Simulation summary

Compound & Case & Functional & Remark & Net s spin on the atom (in its PAW sphere) [electrons] & Net p spin on the atom (in its PAW sphere) [electrons] & Net d spin on the atom (in its PAW sphere) [electrons] \\
\hline
amorphous indium gallium zinc oxide with an atomic ratio of In:Ga:Zn = 1:3:2 & Ga atom (neighbours O at 1.78, 1.81 and 1.83 Å; nearest metal In at 2.95 Å; 3.72 Å from the defect) at an O vacancy holding one H (charge 0; as H on metal; the missing O was bonded to 1 In, 1 Ga and 1 Zn; nearest metals Zn at 1.9 Å, In at 2.2 Å, Ga at 2.9 Å, Zn at 3.3 Å and Zn at 3.7 Å) & r2SCAN meta-GGA & a learned potential made the glass; this form is never the stable one in HSE06 & 0.029 & 0.065 & 0.017 \\